| crystal | case | method | remark | result |
|---|---|---|---|---|
| amorphous In-Ga-Zn-O (In:Ga:Zn = 4:2:3) | metal with a share of the trapped electrons at interstitial H (charge -1; with two electrons trapped on metals) | r²SCAN | such values missed their lab check, which had only other elements; a learned potential made the glass; most sites may ionize in a larger cell; some sites include a lasting rearrangement of the glass; most sites are probably less stable than at charge +1 | unsigned ¹¹⁵In QCC (C_Q), avg. of 30 In sites 261 MHz; smallest absolute ¹¹⁵In quadrupole coupling constant C_Q among 30 sites where the atom is In 74 MHz; max. absolute ¹¹⁵In QCC (C_Q, 30 In sites) 418 MHz; standard deviation (1σ) of the magnitude of the ¹¹⁵In quadrupolar coupling constant C_Q over 30 In sites 94 MHz; mean absolute nuclear quadrupole coupling constant C_Q of indium-115 across the 9 sites with 3 bonded oxygen neighbours 324 MHz; mean absolute nuclear quadrupole coupling constant C_Q of indium-115 across the 16 sites with 4 bonded oxygen neighbours 266 MHz |
| amorphous In-Ga-Zn-O (In:Ga:Zn = 10:1:1) | nearest metal to an H on metal at an O vacancy holding one H (charge -1; with two electrons trapped on metals) | LAK on r²SCAN geometries | such values missed their lab check, which had only other elements; a learned potential made the glass; most sites may ionize in a larger cell; some sites aren't minima in HSE06; some sites include a lasting rearrangement of the glass; most sites are probably less stable than at charge +1 | unsigned ¹¹⁵In QCC (C_Q), avg. of 17 In sites 244 MHz; smallest absolute ¹¹⁵In quadrupole coupling constant C_Q among 17 sites where the atom is In 67 MHz; max. absolute ¹¹⁵In QCC (C_Q, 17 In sites) 434 MHz; standard deviation (1σ) of the magnitude of the ¹¹⁵In quadrupolar coupling constant C_Q over 17 In sites 103 MHz; average absolute quadrupolar coupling constant C_Q of In-115, 11 sites bonded to 4 O and 1 H 251 MHz; average absolute quadrupolar coupling constant C_Q of In-115, 6 sites bonded to 5 O and 1 H 233 MHz |
| non-crystalline In-Zn oxide of metal composition In:Zn = 1:3 | metal with a share of the trapped electrons at an O vacancy (charge 0) | HSE06 on r²SCAN geometries | such values missed their lab check, which had only other elements; a learned potential made the glass; most sites may ionize in a larger cell; some sites include a lasting rearrangement of the glass | mean absolute nuclear quadrupole coupling constant C_Q of indium-115 across the 5 sites with 5 bonded oxygen neighbours 225 MHz |
| amorphous InGaZnO₄ with a low mass density of 5.53 g cm⁻³ | metal with a share of the trapped electrons at an O vacancy (charge 0) | LAK on r²SCAN geometries | such values missed their lab check, which had only other elements; a learned potential made the glass; some sites may ionize in a larger cell; some sites include a lasting rearrangement of the glass | mean absolute nuclear quadrupole coupling constant C_Q of indium-115 across the 3 sites with 5 bonded oxygen neighbours 230 MHz |
| amorphous In-Ga-Zn-O (In:Ga:Zn = 3:1:1) | metal with a share of the trapped electrons at an O vacancy (charge 0) | LAK on r²SCAN geometries | such values missed their lab check, which had only other elements; a learned potential made the glass; some sites may ionize in a larger cell; some sites aren't minima in HSE06; some sites include a lasting rearrangement of the glass | unsigned ¹¹⁵In QCC (C_Q), avg. of 39 In sites 232 MHz; smallest absolute ¹¹⁵In quadrupole coupling constant C_Q among 39 sites where the atom is In 95 MHz; max. absolute ¹¹⁵In QCC (C_Q, 39 In sites) 525 MHz; standard deviation (1σ) of the magnitude of the ¹¹⁵In quadrupolar coupling constant C_Q over 39 In sites 97 MHz; mean absolute nuclear quadrupole coupling constant C_Q of indium-115 across the 6 sites with 3 bonded oxygen neighbours 313 MHz; mean absolute nuclear quadrupole coupling constant C_Q of indium-115 across the 24 sites with 4 bonded oxygen neighbours 229 MHz |